First-principles data

Calculations on a surface Si atom (bonded to 3 Si, and to C of the adsorbate; 0.2 Å below the adsorbate-free surface's top heavy atom) beside reacted GaEt3 (split into C4H10Ga (on Si) and C2H5 (on Si)) on bare Si(100), with buckled dimers (p(2×2)) (coverage 0.85 per nm²) with r2SCAN on r2SCAN+rVV10 geometries (remark: other products may be lower) yield a ground-state q_Bader(Si) of 0.83 e and a Bader charge of Si with the core hole (hole charge included) of -0.63 e.
With r2SCAN on r2SCAN+rVV10 geometries, we obtain for a surface Si atom (bonded to 3 O, and to F of the adsorbate; 1.7 Å below the adsorbate-free surface's top heavy atom) beside reacted NF3 (split into FNO (with O from the slab, with no bond to the surface) and 2 × F (on Si)) on dehydrated amorphous SiO2 with strained, exposed Si sites and 1.4 free OH/nm² (coverage 0.69 per nm²) (remark: one small patch, and a learned potential made the glass; the surface is metastable, as it has a lower form; other products may be lower) a ground-state q_Bader(Si) of 3.23 e and a Bader charge of Si with the core hole (hole charge included) of 3.48 e.
With r2SCAN on r2SCAN+rVV10 geometries, we obtain for a surface Si atom (bonded to 3 Ge, and to Hf of the adsorbate; level with the adsorbate-free surface's top heavy atom) beside the adsorbed product of the step Si-H* + HfCl4 → Si-HfCl3* + HCl on Si0.5Ge0.5(100)-(2×1), with one H on each dimer atom (coverage 0.82 per nm²) (remark: one random arrangement of the alloy; the product may have lower forms) a ground-state q_Bader(Si) of -0.08 e and a Bader charge of Si with the core hole (hole charge included) of -0.81 e.
Calculations on a Si monovacancy in β-silicon nitride (charge -4) with r²SCAN yield an average partial charge from Bader analysis of 2 silicon atoms 3.0 Å away from the defect center of 3.08 e, an average partial charge from Bader analysis of 2 silicon atoms 3.1 Å away from the defect center of 3.08 e, an average partial charge from Bader analysis of 2 nitrogen atoms 3.1 Å away from the defect center of -2.22 e, an average partial charge from Bader analysis of 2 silicon atoms 3.3 Å away from the defect center of 3.08 e and a net Bader charge of one silicon atom located 3.4 Å from the centre of the defect of 3.08 e.
Calculations on Si on C's site in W2C (P-31m) (the lowest of the inequivalent sites) with r²SCAN yield a partial charge on silicon from Bader analysis of 0.43 e, a local magnetic moment on Si of 0.0 μB, a relaxation volume ΔV_rel of 11.2 Å³ and a nearest Si–W separation of 2.28 angstrom.
With r2SCAN on r2SCAN+rVV10 geometries, we obtain for a surface Si atom (bonded to 3 Co and 2 Si, and to I of the adsorbate; level with the adsorbate-free surface's top heavy atom) beside reacted HI (split into I (on Co and Si) and H (on Co)) on (111)-oriented CoSi2 with a bare surface ending in the atomic planes Si, Co, Si (coverage 0.91 per nm²) (remark: other products may be lower) a ground-state q_Bader(Si) of 0.94 e and a Bader charge of Si with the core hole (hole charge included) of -0.11 e.
Calculations on silicon on an arsenic site at an antiphase domain boundary lying on (110) in gallium arsenide (No. 216) (after sliding sideways from the ideal structure, charge -1) with r2SCAN (VASP) yield a net atomic charge of Si from Bader analysis, site nearest the fault plane of 0.2 e, a minimum Si–As separation for the site nearest the fault plane of 2.385 angstrom, an off-site shift Δr(Si) at the site closest to the fault of 0.04 angstrom, a QTAIM charge of Si at a site remote from the fault of -0.1 e, a minimum Si–Ga distance far from the fault plane of 2.375 angstrom and a Si off-site displacement (far from the fault plane) of 0.00 angstrom.
With r²SCAN, we obtain for the vacancy-O pair (V_Si–O_C) in 4H-silicon carbide (No. 186) (4H polytype, charge -2, on the Si site with 4 C at 1.88 to 1.89 Å and the C site with 4 Si at 1.88 to 1.90 Å) an average partial charge from Bader analysis of 3 silicon atoms 2.3 Å away from the defect center of 2.80 e, an average partial charge from Bader analysis of 3 carbon atoms 2.6 Å away from the defect center of -2.64 e, an average partial charge from Bader analysis of 5 silicon atoms 3.2 Å away from the defect center of 2.74 e, an average partial charge from Bader analysis of 2 carbon atoms 3.6 Å away from the defect center of -2.74 e, an average partial charge from Bader analysis of 2 carbon atoms 3.7 Å away from the defect center of -2.74 e and an average partial charge from Bader analysis of 3 silicon atoms 4.0 Å away from the defect center of 2.75 e.
With r2SCAN on r2SCAN+rVV10 geometries, we obtain for a Si atom (bonded to N and 3 C) of intact adsorbed SiMe3(NMe2) on distorted form of the adsorbate-free c-TaN(100) surface (coverage 0.65 per nm²) (remark: the thin slab distorts; the surface is metastable, as it has a lower form; at best metastable, as a reacted form is lower; the hole is probably overscreened in this small cell) a Bader charge of Si with the core hole (hole charge included) of 1.97 e and an extra electrons in the adsorbate's Bader volumes with the core hole relative to the ground state (overestimate of charge transfer) of 0.51.
Calculations on Si_Ti in a-Ti47N33O20 (mean over sites) with r²SCAN (remark: a learned potential made the glass) yield an atoms-in-molecules (AIM) charge on Si of 2.48 e, a Si Bader volume of 6.0 Å³, a magnetic moment of Si of 0.0 μB and a d_NN of Si of 1.75 angstrom.
Calculations on a Si atom (bonded to O and 3 C) of intact adsorbed SiMe3(OMe) on clean Cu(111) (coverage 1.14 per nm²) with r2SCAN on r2SCAN+rVV10 geometries (remark: the hole is probably overscreened in this small cell) yield a Bader charge of Si with the core hole (hole charge included) of 2.20 e and an extra electrons in the adsorbate's Bader volumes with the core hole relative to the ground state (overestimate of charge transfer) of 0.31.
Calculations on a Si atom (bonded to 3 O at 1.66 to 1.78 Å and 1 W at 2.56 Å; 2.2 Å into the amorphous SiO2 from the electrode's outer plane) in a stack of W(110)/a-SiO2/W(110) MIM structure with 1.8 added oxygen atoms per nm² with r²SCAN (remark: one small model of the interface; the stack has a lower, rebuilt form) yield a q_Bader(Si) in the ground state of 2.06 e and a number of electrons gained by the core-ionized atom in bands within ~1 eV of E_F of 0.02.
Calculations on a Si atom (in H4NSi3; bonded to 2 H and N, and to Ru of the surface) of reacted trisilylamine (split into H4NSi3 (on Al and Ru) and 5 × H (on Ru)) on clean RuAl(110) (coverage 1.00 per nm²) with r2SCAN on r2SCAN+rVV10 geometries (remark: other products may be lower) yield a ground-state q_Bader(Si) of 2.19 e, a Bader charge of Si with the core hole (hole charge included) of 1.42 e and an extra electrons in the adsorbate's Bader volumes with the core hole relative to the ground state (overestimate of charge transfer) of 1.16.
Calculations on a Si atom (in C5H16NSi, which has no bond to the surface; bonded to 3 C and N) of reacted SiMe3(NMe2) (turned into C5H16NSi (with H from the slab, with no bond to the surface)) on hydroxylated (001) face of anatase-phase TiO2 bearing 4.7 terminal OH groups per square nanometer (coverage 0.78 per nm²) with r2SCAN on r2SCAN+rVV10 geometries (remark: the real surface's full reconstruction is left out; other products may be lower) yield a ground-state q_Bader(Si) of 2.83 e, a Bader charge of Si with the core hole (hole charge included) of 2.01 e and an extra electrons in the adsorbate's Bader volumes with the core hole relative to the ground state (overestimate of charge transfer) of 0.07.
With r2SCAN on r2SCAN+rVV10 geometries, we obtain for a Si atom (bonded to 3 C and Se; one of 2 alike) of gaseous bis(trimethylsilyl)selenium (Se(SiMe3)2) (isolated molecule) a ground-state q_Bader(Si) of 2.67 e and a Bader charge of Si with the core hole (hole charge included) of 1.54 e.
With r2SCAN on r2SCAN+rVV10 geometries, we obtain for a Si atom (in ClH2Si; bonded to 2 H and Cl, and to O of the surface) of the adsorbed product of the step O-H* + SiH2Cl2 → O-SiH2Cl* + HCl on hydroxyl-terminated wurtzite ZnO(0001) with bridging OH at a surface density of 5.6 nm⁻² (coverage 0.92 per nm²) (remark: the slab has an unscreened polarization field; the product may have lower forms) a ground-state q_Bader(Si) of 2.83 e, a Bader charge of Si with the core hole (hole charge included) of 2.29 e and an extra electrons in the adsorbate's Bader volumes with the core hole relative to the ground state (overestimate of charge transfer) of 0.35.
Calculations on a Si atom (bonded to H and 3 C) of gaseous trimethylsilane (SiHMe3) (isolated molecule) with r2SCAN on r2SCAN+rVV10 geometries yield a ground-state q_Bader(Si) of 2.76 e and a Bader charge of Si with the core hole (hole charge included) of 1.76 e.
With r2SCAN on r2SCAN+rVV10 geometries, we obtain for a Si atom (in Br2Si; bonded to 2 Br, and to O and Ru of the surface) of reacted SiBr4 (split into Br2Si (on O and Ru) and 2 × Br (on Ru)) on Ru(0001) slab with an ordered (2×2) overlayer of O adatoms in threefold hcp positions (¼ monolayer) (coverage 0.99 per nm²) (remark: other products may be lower) a ground-state q_Bader(Si) of 2.06 e, a Bader charge of Si with the core hole (hole charge included) of 1.36 e and an extra electrons in the adsorbate's Bader volumes with the core hole relative to the ground state (overestimate of charge transfer) of 1.19.
Calculations on Si on W's site at the top of the slip by 1/2[11-1] on (112) in W (Im-3m) with r²SCAN yield a net atomic charge of Si from Bader analysis, site nearest the fault plane of -0.48 e, a distance between silicon and its closest atom, for Si on the site nearest the fault plane of 2.606 angstrom, a QTAIM charge of Si at a site remote from the fault of -0.40 e, a distance between Si and its closest neighboring atom, far from the fault of 2.744 angstrom and a relaxation volume Ω_rel in the bulk-like region distant from the fault of -3.3 Å³.
With r2SCAN (VASP), we obtain for substitutional Si solute on the Ga site at a coherent (111) twin boundary in gallium phosphide (No. 216) (a rotation twin, charge +1) a net atomic charge of Si from Bader analysis, site nearest the fault plane of 1.8 e, a minimum Si–P separation for the site nearest the fault plane of 2.286 angstrom, an off-site shift Δr(Si) at the site closest to the fault of 0.00 angstrom, a QTAIM charge of Si at a site remote from the fault of 1.9 e, a minimum Si–P distance far from the fault plane of 2.284 angstrom and a Si off-site displacement (far from the fault plane) of 0.01 angstrom.
Calculations on Si interstitial in a-TiSi (relaxed from the largest voids, mean over sites) with r²SCAN (remark: a learned potential made the glass) yield an atoms-in-molecules (AIM) charge on Si in its relaxed site of -0.89 e, a volume assigned to silicon at rest by Bader partitioning of the charge density of 17.2 Å³, a magnetic moment of Si at rest of 0.0 μB and a d_NN of Si at its relaxed site of 2.30 angstrom.
With r²SCAN, we obtain for Sb on Hf's site in HfSiO4 (I41/amd) (charge -1, atom: Si with 4 O at 1.61 to 1.63 Å, 3.0 Å from the defect) a Si Bader charge q (ground state) of 3.19 e and a Δq_Bader(Si) relative to the pristine bulk of 0.00 e.
With r2SCAN on r2SCAN+rVV10 geometries, we obtain for a Si atom (in C3H9Si; bonded to 3 C, and to O of the surface) of the adsorbed product of the step O-H* + SiMe3(NMe2) → O-SiMe3* + HNMe2 on OH-terminated amorphous Al2O3 (7.2 OH nm⁻²) (coverage 0.90 per nm²) (remark: one small patch, and a learned potential made the glass; the surface is metastable, as it has a lower form; the product may have lower forms) a ground-state q_Bader(Si) of 2.93 e, a Bader charge of Si with the core hole (hole charge included) of 2.26 e and an extra electrons in the adsorbate's Bader volumes with the core hole relative to the ground state (overestimate of charge transfer) of 0.21.
With r²SCAN, we obtain for the O-Si pair (O_i–Si_In) in bixbyite indium oxide (No. 206) (charge -1, on the In site with 6 O at 2.13 to 2.23 Å, atom: Si with 4 O at 1.63 to 1.67 Å, part of the defect) a Si Bader charge q (ground state) of 3.16 e.
With r²SCAN, we obtain for Si migration by the interstitial mechanism in HfN (Fm-3m) a net Bader charge of the Si atom in the transition state of 0.31 e, a transition-state silicon magnetic moment of 0.0 μB, a V_rel (saddle point) of 24.7 Å³ and a shortest Si-N interatomic distance at the saddle point of 1.73 angstrom.
Calculations on the Si-F pair (Si_Hf–F_O) in HZO (No. 7) (polar orthorhombic phase, Hf and Zr in alternate (001) planes, charge -1, on the O site with 2 Hf at 2.13 to 2.25 Å and 2 Zr at 2.13 to 2.26 Å, atom: Si with 3 O at 1.73 to 1.80 Å, part of the defect) with r²SCAN yield a Si Bader charge q (ground state) of 1.85 e.
Calculations on vacancy-mediated migration of Si in titanium nitride (No. 225) (on Ti's site, paired with a vacancy of Ti) with r²SCAN yield a net Bader charge of the Si atom in the transition state of 2.57 e, a transition-state silicon magnetic moment of 0.0 μB, a V_rel (saddle point) of 3.1 Å³ and a shortest Si-N interatomic distance at the saddle point of 1.76 angstrom.
Calculations on the N-Si pair (N_i–Si_Ga) in alpha-gallium nitride (charge 0, atom: Si with 4 N at 1.66 to 1.79 Å, part of the defect) with r²SCAN yield a Si Bader charge q (ground state) of 3.04 e.
With r²SCAN, we obtain for the H-vacancy pair (H_i–V_N) in sinoite (disilicon dinitride oxide) (charge -2) a net Bader charge of one silicon atom located 1.1 Å from the centre of the defect of 2.65 e, a net Bader charge of one silicon atom located 1.8 Å from the centre of the defect of 1.81 e, a net Bader charge of one silicon atom located 2.1 Å from the centre of the defect of 1.80 e, a net Bader charge of one oxygen atom located 2.4 Å from the centre of the defect of -1.62 e, a net Bader charge of one nitrogen atom located 2.5 Å from the centre of the defect of -2.27 e and a net Bader charge of one nitrogen atom located 2.6 Å from the centre of the defect of -2.28 e.
With r2SCAN on r2SCAN+rVV10 geometries, we obtain for a Si atom (bonded to 3 C and Cl) of intact adsorbed SiMe3Cl on OH-terminated amorphous HfO2 (6.7 OH nm⁻²) (coverage 0.84 per nm²) (remark: one small patch, and a learned potential made the glass) a ground-state q_Bader(Si) of 2.80 e, a Bader charge of Si with the core hole (hole charge included) of 1.89 e and an extra electrons in the adsorbate's Bader volumes with the core hole relative to the ground state (overestimate of charge transfer) of 0.08.
Calculations on a Si atom (in C6H15NSi; bonded to H and N, and to 3 Co of the surface) of reacted SiH3(NiPr2) (split into C6H15NSi (on Co) and 2 × H (on Co)) on clean Co(0001) (coverage 1.19 per nm²) with r2SCAN on r2SCAN+rVV10 geometries (remark: other products may be lower) yield a ground-state q_Bader(Si) of 1.59 e, a Bader charge of Si with the core hole (hole charge included) of 0.77 e and an extra electrons in the adsorbate's Bader volumes with the core hole relative to the ground state (overestimate of charge transfer) of 1.34.
With r2SCAN on r2SCAN+rVV10 geometries, we obtain for a surface Si atom (bonded to H, 2 Si and 4 Ti; level with the adsorbate-free surface's top heavy atom) beside adsorbed atomic H on TiSi2(001) (Strukturbericht C54, clean surface) (coverage 0.64 per nm²) (remark: the thin slab distorts; the surface is metastable, as it has a lower form) a ground-state q_Bader(Si) of -0.04 e and a Bader charge of Si with the core hole (hole charge included) of -0.72 e.